Computed values

DFT-r2SCAN predicts that ScNbH$_4$ [P4/mmm] has an interband ε2 (0.5 eV) of 58, an interband ε2 (0.75 eV) of 46, an interband ε2 (1 eV) of 33, an interband ε2 (1.25 eV) of 21, an interband ε2 (1.5 eV) of 16 and an interband ε2 (2 eV) of 13. DFT-r2SCAN gives Ni$_2$AuAl [Pmmn] an interband ε2 (0.5 eV) of 75, an interband ε2 (0.75 eV) of 37, an interband ε2 (1 eV) of 28, an interband ε2 (1.25 eV) of 24, an interband ε2 (1.5 eV) of 20 and an interband ε2 (2 eV) of 17. DFT-r2SCAN predicts that YMn₄B [P6/mmm] has an interband ε2 (0.5 eV) of 54, an interband ε2 (0.75 eV) of 40, an interband ε2 (1 eV) of 38, an interband ε2 (1.25 eV) of 25, an interband ε2 (1.5 eV) of 20 and an interband ε2 (2 eV) of 19. DFT-r2SCAN gives CaAu$_4$Al$_8$Si [I4/mmm] an interband ε2 (3 eV) of 17 and an interband ε2 (5 eV) of 6.6. DFT-r2SCAN predicts that BaPd2Ga2Al [Cmcm] has an interband ε2 (0.5 eV) of 63, an interband ε2 (0.75 eV) of 49, an interband ε2 (1 eV) of 31, an interband ε2 (1.25 eV) of 23, an interband ε2 (1.5 eV) of 21 and an interband ε2 (2 eV) of 15. DFT-r2SCAN gives Ag5Au4In [C2/m] an interband ε2 (3 eV) of 4.9 and an interband ε2 (5 eV) of 4.0. DFT-r2SCAN gives Sc$_2$MgN [Cmcm] an interband ε2 (0.5 eV) of 36, an interband ε2 (0.75 eV) of 34, an interband ε2 (1 eV) of 21, an interband ε2 (1.25 eV) of 18, an interband ε2 (1.5 eV) of 15 and an interband ε2 (2 eV) of 13. DFT-r2SCAN predicts that Mg15Si [P-6m2] has an interband ε2 (3 eV) of 3.7 and an interband ε2 (5 eV) of 0.69. DFT-r2SCAN gives Ca$_2$Ir$_2$Zn$_3$Sn [Cm] an interband ε2 (0.5 eV) of 79, an interband ε2 (0.75 eV) of 44, an interband ε2 (1 eV) of 30, an interband ε2 (1.25 eV) of 24, an interband ε2 (1.5 eV) of 24 and an interband ε2 (2 eV) of 15. DFT-r2SCAN predicts that La2Ge3Si [Fmmm] has an interband ε2 (0.5 eV) of 70, an interband ε2 (0.75 eV) of 41, an interband ε2 (1 eV) of 30, an interband ε2 (1.25 eV) of 27, an interband ε2 (1.5 eV) of 23 and an interband ε2 (2 eV) of 15. DFT-r2SCAN gives Hf$_3$IrN [Cmcm] an interband ε2 (0.5 eV) of 53, an interband ε2 (0.75 eV) of 38, an interband ε2 (1 eV) of 29, an interband ε2 (1.25 eV) of 24, an interband ε2 (1.5 eV) of 27 and an interband ε2 (2 eV) of 17. DFT-r2SCAN predicts that CaMg$_2$Au$_4$ [Immm] has an interband ε2 (3 eV) of 5.7 and an interband ε2 (5 eV) of 4.4. DFT-r2SCAN predicts that La$_2$PdN [Cmcm] has an interband ε2 (0.5 eV) of 34, an interband ε2 (0.75 eV) of 20, an interband ε2 (1 eV) of 15, an interband ε2 (1.25 eV) of 14, an interband ε2 (1.5 eV) of 13 and an interband ε2 (2 eV) of 12. DFT-r2SCAN predicts that YTi$_4$N$_6$ [Cmcm] has an interband ε2 (0.5 eV) of 10, an interband ε2 (0.75 eV) of 16, an interband ε2 (1 eV) of 9.9, an interband ε2 (1.25 eV) of 4.5, an interband ε2 (1.5 eV) of 2.0 and an interband ε2 (2 eV) of 2.3. DFT-r2SCAN predicts that YNi$_5$Al$_7$ [Imm2] has an interband ε2 (3 eV) of 15 and an interband ε2 (5 eV) of 11. DFT-r2SCAN gives Zr$_2$PbC MAX phase an interband ε2 (0.5 eV) of 35, an interband ε2 (0.75 eV) of 32, an interband ε2 (1 eV) of 23, an interband ε2 (1.25 eV) of 17, an interband ε2 (1.5 eV) of 16 and an interband ε2 (2 eV) of 17.